Within r²SCAN on r²SCAN+rVV10 geometries, S in place of N at the 180° domain wall on (10-10) in wurtzite AlN (the zigzag inversion boundary IDB*, charge +1, one defect per 93 Å² of wall) (remark: not checked against measurements; a deeper place may be missing; uncorrected for its images' field, which can attract the wall) is found to have a binding energy of the defect to the domain wall, positive for attraction of 0.078 eV.
Mg substituting for Al paired with an N vacancy at the 180° domain wall on (101̄0) in wurtzite AlN (the zigzag inversion boundary IDB*, charge +2, defect at (0.333, 0.667, 0) and (-0.333, 0.333, 0) of the non-polar parent's cell, one defect per 93 Å² of wall) was studied in r²SCAN on r²SCAN+rVV10 geometries (remark: not checked against measurements; uncorrected for its images' field, which can attract the wall), where its binding energy of the defect to the domain wall, positive for attraction equals 0.576 eV and its defect energy offset between the two domains, magnitude equals 0.000 eV.
Within r²SCAN+rVV10, Nb in place of Hf at the 180° domain wall on (100) in polar orthorhombic (Pca21) HfO2 (with the tetragonal pattern kept and the polar layers in register, charge +1, defect at (0, 0, 0) of the non-polar parent's cell, one defect per 51 Å² of wall) (remark: not checked against measurements; the fixed cell favours places midway through a step; uncorrected for its images' field, which can attract the wall) is found to have a binding energy of the defect to the domain wall, positive for attraction of 0.069 eV.
Within PBEsol on r²SCAN+rVV10 geometries, a (213̄0) 180° domain wall decorated with a nitrogen vacancy in wurtzite AlN (an IDB* with a kink every 2½ cells, whose step moves those kinks, charge +1, one defect per 123 Å² of wall) (remark: not checked against measurements; uncorrected for its images' field, which can attract the wall) is found to have a binding energy of the defect to the domain wall, positive for attraction of 0.213 eV and a defect energy offset between the two domains, magnitude of 0.000 eV.
a vacancy of O at the 180° domain wall on (11-20) in R3c LiNbO3 (the Y wall, charge +2, defect at (0.25, 0.625, 0.875) of the non-polar parent's rhombohedral cell, one defect per 82 Å² of wall) was studied in HSE06 on r²SCAN+rVV10 geometries (remark: not checked against measurements; uncorrected for its images' field, which can attract the wall), where its binding energy of the defect to the domain wall, positive for attraction equals 0.072 eV and its defect energy offset between the two domains, magnitude equals 0.035 eV.
Within r²SCAN+rVV10, polar orthorhombic Pca2₁ HfO₂ with Y on an Hf site paired with a vacant O site at the 180° domain wall on (100) (with the tetragonal pattern reversed and the polar layers in register, charge +1, defect at (0, 0, 0) and (0.25, -0.25, 0.25) of the non-polar parent's cell, 3-fold O site, one defect per 51 Å² of wall) (remark: not checked against measurements; the defect changes its form as the wall passes; a layer can be half reversed, so the wall's places are only nominal; the wall slides freely from some places; the wall is held partway through a step, so it depends on the defects' spacing; uncorrected for its images' field, which can attract the wall) is found to have a binding energy of the defect to the domain wall, positive for attraction of 1.364 eV.
Within r²SCAN on r²SCAN+rVV10 geometries, a vacancy of O at the 180° domain wall on (010) in polar orthorhombic (Pca21) ZrO2 (with the tetragonal pattern reversed and the polar layers in register, which is locally Pbca, charge +2, defect at (0.25, 0.25, 0.25) of the non-polar parent's cell, 4-fold O site, one defect per 54 Å² of wall) (remark: not checked against measurements; uncorrected for its images' field, which can attract the wall) is found to have a binding energy of the defect to the domain wall, positive for attraction of 0.000 eV and a defect energy offset between the two domains, magnitude of 0.000 eV.
Within r²SCAN on r²SCAN+rVV10 geometries, V_O at the 180° (010) domain wall in orthorhombic Pca2_1 HfO₂ (with the tetragonal pattern reversed and the polar layers in register, which is locally Pbca, charge +2, defect at (0.25, 0.75, 0.25) of the non-polar parent's cell, 3-fold O site, one defect per 106 Å² of wall) (remark: not checked against measurements; uncorrected for its images' field, which can attract the wall) is found to have a binding energy of the defect to the domain wall, positive for attraction of -0.002 eV and a defect energy offset between the two domains, magnitude of 0.001 eV.
Ge dopant on the Zr site at the 180° (010) domain wall in orthorhombic Pca2_1 ZrO₂ (with the tetragonal pattern reversed and the polar layers in register, which is locally Pbca, charge 0, defect at (0, 0, 0) of the non-polar parent's cell, one defect per 54 Å² of wall) was studied in LDA on r²SCAN+rVV10 geometries (remark: not checked against measurements), where its binding energy of the defect to the domain wall, positive for attraction equals -0.003 eV and its defect energy offset between the two domains, magnitude equals 0.000 eV.
a vacancy of O at the 180° domain wall on (110) in polar orthorhombic (Pca21) Hf0.5Zr0.5O2 (with the tetragonal pattern reversed and the polar layers in register, cations ordered in planes that alternate along c, charge 0, defect at (0.25, 0.25, 0.25) of the non-polar parent's cell, 4-fold O site, one defect per 74 Å² of wall) was studied in HSE06 on r²SCAN+rVV10 geometries (remark: not checked against measurements), where its binding energy of the defect to the domain wall, positive for attraction equals 0.033 eV and its defect energy offset between the two domains, magnitude equals 0.025 eV.
Gd in place of Hf at the 180° domain wall on (100) in polar orthorhombic (Pca21) HfO2 (with the tetragonal pattern kept and the polar layers in register, charge -1, defect at (0, 0, 0) of the non-polar parent's cell, one defect per 51 Å² of wall) was studied in PBEsol on r²SCAN+rVV10 geometries (remark: not checked against measurements; the fixed cell favours places midway through a step; uncorrected for its images' field, which can attract the wall), where its binding energy of the defect to the domain wall, positive for attraction equals 0.088 eV.
Within HSE06 on r²SCAN+rVV10 geometries, Al dopant on the Hf site at the 180° (010) domain wall in orthorhombic Pca2_1 Hf₀.₅Zr₀.₅O₂ (with the tetragonal pattern kept and the polar layers in register, cations ordered in planes that alternate along c, at -2% biaxial strain across the polar axis, charge -1, defect at (0, 0, 0) of the non-polar parent's cell, one defect per 53 Å² of wall) (remark: not checked against measurements; the periodic cell distorts the wall's potential step; a lower state, in which the wall leaves or distant rows reverse, isn't counted; uncorrected for its images' field, which can attract the wall) is found to have a binding energy of the defect to the domain wall, positive for attraction of 0.360 eV.
Sc substituting for Al paired with an N vacancy at the 180° domain wall on (101̄0) in wurtzite AlN (the zigzag inversion boundary IDB*, charge +1, defect at (0.333, 0.667, 0) and (-0.333, 0.333, 0) of the non-polar parent's cell, one defect per 93 Å² of wall) was studied in LDA on r²SCAN+rVV10 geometries (remark: not checked against measurements; uncorrected for its images' field, which can attract the wall), where its binding energy of the defect to the domain wall, positive for attraction equals 0.312 eV and its defect energy offset between the two domains, magnitude equals 0.000 eV.
Within HSE06 on r²SCAN+rVV10 geometries, Si_Zn at the 180° (213̄0) domain wall in wurtzite ZnO (an IDB* with a kink every 2½ cells, whose step moves those kinks, charge +2, one defect per 89 Å² of wall) (remark: not checked against measurements; uncorrected for its images' field, which can attract the wall) is found to have a binding energy of the defect to the domain wall, positive for attraction of 0.190 eV and a defect energy offset between the two domains, magnitude of 0.001 eV.
Within PBEsol on r²SCAN+rVV10 geometries, Y in place of Hf paired with a vacancy of O at the 180° domain wall on (010) in polar orthorhombic (Pca21) Hf0.5Zr0.5O2 (with the tetragonal pattern reversed and the polar layers in register, which is locally Pbca, cations ordered in planes that alternate along c, charge +1, defect at (0, 0, 0) and (0.25, -0.25, -0.25) of the non-polar parent's cell, 3-fold O site, one defect per 53 Å² of wall) (remark: not checked against measurements; the defect partly reverses its neighbours; the defect changes its form as the wall passes; a layer can be half reversed, so the wall's places are only nominal; the defect's form is only metastable; uncorrected for its images' field, which can attract the wall) is found to have a binding energy of the defect to the domain wall, positive for attraction of -0.052 eV.
Within r²SCAN+rVV10, C in place of N at the 180° domain wall on (11-20) in wurtzite AlN (the armchair inversion boundary, charge -1, one defect per 107 Å² of wall) (remark: not checked against measurements; uncorrected for its images' field, which can attract the wall) is found to have a binding energy of the defect to the domain wall, positive for attraction of -0.007 eV and a defect energy offset between the two domains, magnitude of 0.000 eV.
Ca replacing Ba at the 180° (100) DW in tetragonal-phase BaTiO₃ (with a and b clamped to SrTiO3, charge 0, defect at (0, 0, 0) of the non-polar parent's cell, one defect per 65 Å² of wall) was studied in r²SCAN on r²SCAN+rVV10 geometries (remark: not checked against measurements; the defect partly reverses its neighbours), where its binding energy of the defect to the domain wall, positive for attraction equals 0.000 eV and its defect energy offset between the two domains, magnitude equals 0.000 eV.
Zr in place of Al at the 180° domain wall on (10-10) in wurtzite AlN (the zigzag inversion boundary IDB*, charge +1, one defect per 185 Å² of wall) was studied in PBEsol on r²SCAN+rVV10 geometries (remark: not checked against measurements; uncorrected for its images' field, which can attract the wall), where its binding energy of the defect to the domain wall, positive for attraction equals 0.051 eV and its defect energy offset between the two domains, magnitude equals 0.000 eV.
As_N at the 180° (213̄0) domain wall in wurtzite AlN (an IDB* with a kink every 2½ cells, whose step moves those kinks, charge 0, one defect per 82 Å² of wall) was studied in r²SCAN+rVV10 (remark: not checked against measurements; a deeper place may be missing), where its binding energy of the defect to the domain wall, positive for attraction equals 0.069 eV.
Within PBEsol on r²SCAN+rVV10 geometries, the F-on-O substitutional defect at the 180° ferroelectric domain wall parallel to (112̄0) in R3c LiNbO₃ (the Y wall, charge +1, defect at (0.25, 0.625, 0.875) of the non-polar parent's rhombohedral cell, one defect per 82 Å² of wall) (remark: not checked against measurements; uncorrected for its images' field, which can attract the wall) is found to have a binding energy of the defect to the domain wall, positive for attraction of -0.021 eV and a defect energy offset between the two domains, magnitude of 0.016 eV.
polar orthorhombic Pca2₁ Hf₀.₅Zr₀.₅O₂ with Mg on an Hf site paired with a vacant O site at the 180° domain wall on (010) (with the tetragonal pattern reversed and the polar layers in register, which is locally Pbca, cations ordered in planes that alternate along c, charge 0, defect at (0, 0, 0) and (0.25, -0.25, 0.25) of the non-polar parent's cell, 3-fold O site, one defect per 53 Å² of wall) was studied in r²SCAN on r²SCAN+rVV10 geometries (remark: not checked against measurements), where its binding energy of the defect to the domain wall, positive for attraction equals 0.037 eV and its defect energy offset between the two domains, magnitude equals 0.000 eV.
Li_Al at the 180° (101̄0) domain wall in wurtzite AlN (the zigzag inversion boundary IDB*, charge -2, one defect per 93 Å² of wall) was studied in LDA on r²SCAN+rVV10 geometries (remark: not checked against measurements; uncorrected for its images' field, which can attract the wall), where its binding energy of the defect to the domain wall, positive for attraction equals 0.257 eV and its defect energy offset between the two domains, magnitude equals 0.000 eV.
In in place of Al at the 180° domain wall on (21-30) in wurtzite AlN (an IDB* with a kink every 2½ cells, whose step moves those kinks, charge 0, one defect per 82 Å² of wall) was studied in HSE06 on r²SCAN+rVV10 geometries (remark: not checked against measurements), where its binding energy of the defect to the domain wall, positive for attraction equals 0.020 eV and its defect energy offset between the two domains, magnitude equals 0.000 eV.
Within LDA on r²SCAN+rVV10 geometries, H_N at the 180° (101̄0) domain wall in wurtzite AlN (the zigzag inversion boundary IDB*, charge +2, one defect per 93 Å² of wall) (remark: not checked against measurements; uncorrected for its images' field, which can attract the wall) is found to have a binding energy of the defect to the domain wall, positive for attraction of 0.520 eV and a defect energy offset between the two domains, magnitude of 0.000 eV.